DFT results

ilmenite-type CaSnO₃ | G0W0@r²SCAN, before the exciton | computed fundamental gap from G0W0 without electron–hole interaction: 5.53 eV
Ca3MoO5 in Pnma | r2SCAN | E_form: -2.80 eV per atom
Ti5V2MnC8 in I4/mmm | r2SCAN (remark: the magnetic order is undecided) | total magnetic moment per atom: 0.14 μB/atom
Zr₃Co in Cmcm, (001) surface | r2SCAN | surface formation energy: 1.84 J/m^2
GeS in P2₁3 | r2SCAN | mass per unit volume: 3.75 g cm⁻³ | cohesive energy of the solid: 3.64 eV per atom [lab value: GeS (Pnma): cohesive energy 715 kJ/mol (heats of formation); GeS (amorphous): density 3.31 g/cm³ (freshly precipitated powder)]
MnNb₁₅O₁₁ in P4/mmm | PBEsol | mass per unit volume: 7.58 g cm⁻³ | energy relative to competing phases: 73 meV/atom | Fermi-level density of states: 0.44 per eV per atom
ZrBe₁₂ in I4/mmm | r2SCAN | volume per atom: 9.1 Å3/atom
Rh2RuTe6 in Pnma | r²SCAN+rVV10 | mass per unit volume: 8.33 g cm⁻³ | energy relative to competing phases: 12 meV/atom | cohesive energy of the solid: 4.15 eV per atom | Fermi-level density of states: 0.32 per eV per atom
CuSn2O3 in P-1 | r²SCAN+rVV10 | mass per unit volume: 6.26 g cm⁻³ | energy relative to competing phases: 293 meV/atom | cohesive energy of the solid: 4.44 eV per atom
ZnO in P6₃/mmc | r2SCAN | shear modulus of elasticity: 41 GPa | tensile modulus: 115 GPa [lab value: ZnO (wurtzite, P63mc): Young's modulus 126 GPa (Voigt average from measured single-crystal stiffnesses); ZnO (zincite, P63mc): shear modulus 44.2 GPa (polycrystal, 298 K, 99% dense, ultrasonic interferometry)]
WAlCN in P63mc | r2SCAN | volume per atom: 9.4 Å3/atom
In₂TeS₄ in I4/m | AFQMC on cohesion (against r²SCAN+rVV10) | change in cohesive energy on going from DFT to auxiliary-field QMC: -0.08 eV per atom